Q: What does r2SCAN+rVV10 give for a 3-atom Ta cluster on the bare MgO(100) surface (lowest flat-lying form)?
A: The smallest Ta-Ta separation within the cluster is 2.45 Å, the shortest interatomic distance to O in the surface is 2.08 Å, the Q$_{Bader}$ of the cluster is -0.10 e, the net Hirshfeld spin moment of the cluster is 4.2 Bohr magnetons and the E$_{adh}$, frozen free-cluster reference (positive = bound) is 3.85 eV.

Task: estimate the r2SCAN+rVV10 result for Ta_5 cluster on the clean α-Al$_2$O$_3$(0001) surface (lowest flat-lying form) (remark: the flat form isn't level).
Answer: smallest Ta-Ta separation within the cluster 2.46 Å, shortest interatomic distance to O in the surface 2.12 Å, net Hirshfeld spin moment of the cluster 1.4 Bohr magnetons and E$_{adh}$, frozen free-cluster reference (positive = bound) 10.28 eV

Q: What does r2SCAN+rVV10 give for Ta_2 cluster on α-cristobalite SiO$_2$(101) with 4.9 single silanols per nm² (lowest flat-lying form) (remark: may include a change of the surface itself)?
A: The smallest Ta-Ta separation within the cluster is 2.29 Å, the shortest interatomic distance to O in the surface is 2.00 Å, the Q$_{Bader}$ of the cluster is 1.16 e, the net Hirshfeld spin moment of the cluster is 0.1 Bohr magnetons and the E$_{adh}$, frozen free-cluster reference (positive = bound) is 2.41 eV.

Q: What does r2SCAN+rVV10 give for a 4-atom tantalum nucleus on clean WC(0001) (W-terminated) (lowest flat-lying form)?
A: The smallest Ta-Ta separation within the cluster is 2.71 Å, the shortest interatomic distance to W in the surface is 2.60 Å, the Q$_{Bader}$ of the cluster is 0.54 e, the net Hirshfeld spin moment of the cluster is 0.0 Bohr magnetons and the E$_{adh}$, frozen free-cluster reference (positive = bound) is 17.09 eV.

Q: What does r2SCAN+rVV10 give for a 3-atom Ta cluster on 4H-SiC(0001), with one H on each top Si atom (lowest form found, including any reaction with the surface) (remark: it reacts with the surface, and a lower structure may well be missing)?
A: The smallest Ta-Ta separation within the cluster is 2.61 Å, the shortest interatomic distance to H in the surface is 1.78 Å, the Q$_{Bader}$ of the cluster is 3.49 e, the net Hirshfeld spin moment of the cluster is 0.7 Bohr magnetons and the E$_{adh}$, frozen free-cluster reference (positive = bound) is 8.42 eV.

Task: estimate the r2SCAN+rVV10 result for a 2-atom Ta cluster on the bare InP(110) surface (lowest form found, including any reaction with the surface) (remark: an atom lies within the surface; it reacts with the surface, and a lower structure may well be missing).
Answer: smallest Ta-Ta separation within the cluster 3.01 Å, shortest interatomic distance to P in the surface 2.37 Å, Q$_{Bader}$ of the cluster 2.48 e, net Hirshfeld spin moment of the cluster 0.0 Bohr magnetons and E$_{adh}$, frozen free-cluster reference (positive = bound) 11.36 eV

Q: What does r2SCAN+rVV10 give for a 5-atom Ta cluster on Cu(111) (lowest heaped or upright form)?
A: The smallest Ta-Ta separation within the cluster is 2.54 Å, the shortest interatomic distance to Cu in the surface is 2.52 Å, the Q$_{Bader}$ of the cluster is 1.54 e, the net Hirshfeld spin moment of the cluster is 0.0 Bohr magnetons and the E$_{adh}$, frozen free-cluster reference (positive = bound) is 10.33 eV.

Task: estimate the r2SCAN+rVV10 result for a 5-atom Ta cluster on the bare TiN(100) surface (lowest flat-lying form) (remark: the program warned about an electronic state).
Answer: smallest Ta-Ta separation within the cluster 2.55 Å, shortest interatomic distance to N in the surface 1.97 Å, Q$_{Bader}$ of the cluster 0.89 e, net Hirshfeld spin moment of the cluster 2.3 Bohr magnetons and E$_{adh}$, frozen free-cluster reference (positive = bound) 16.37 eV

Q: What does r2SCAN+rVV10 give for Ta_4 supported on non-terminated Si(100) with a p(2×2) buckled-dimer structure (lowest flat-lying form) (remark: an atom lies within the surface; the flat form isn't level)?
A: The smallest Ta-Ta separation within the cluster is 2.66 Å, the shortest interatomic distance to Si in the surface is 2.53 Å, the Q$_{Bader}$ of the cluster is 2.61 e, the net Hirshfeld spin moment of the cluster is 1.3 Bohr magnetons and the E$_{adh}$, frozen free-cluster reference (positive = bound) is 14.48 eV.

Task: estimate the r2SCAN+rVV10 result for Ta_4/ML-WSe$_2$ (ML = monolayer) (lowest flat-lying form).
Answer: smallest Ta-Ta separation within the cluster 2.43 Å, shortest interatomic distance to Se in the surface 2.64 Å, Q$_{Bader}$ of the cluster 0.89 e, net Hirshfeld spin moment of the cluster 0.0 Bohr magnetons and E$_{adh}$, frozen free-cluster reference (positive = bound) 3.25 eV

Q: What does r2SCAN+rVV10 give for a 5-atom Ta cluster on a free monolayer of MoS2, with one top S in 16 missing (lowest flat-lying form) (remark: the flat form isn't level)?
A: The smallest Ta-Ta separation within the cluster is 2.52 Å, the shortest interatomic distance to S in the surface is 2.29 Å, the Q$_{Bader}$ of the cluster is 3.25 e, the net Hirshfeld spin moment of the cluster is 2.1 Bohr magnetons and the E$_{adh}$, frozen free-cluster reference (positive = bound) is 11.77 eV.